Simulation summary

| Compound | Case | Functional | Remark | ⁷¹Ga quadrupole coupling C_Q (eQV_zz/h) [MHz] | EFG asymmetry parameter η |
|---|---|---|---|---|---|
| amorphous InGaZnO4 | Ga atom (neighbours O at 1.83, 1.83, 1.87 and 1.88 Å; nearest metal Ga at 2.96 Å; 2.4 Å from the defect) at interstitial H (charge +1; as a hydroxyl; nearest metals Ga at 2.4 Å, Zn at 2.5 Å, Zn at 2.7 Å, Zn at 2.8 Å and Ga at 3.0 Å) | HSE06 on r²SCAN geometries | such values missed their lab check; a learned potential made the glass | 15.0 | 0.64 |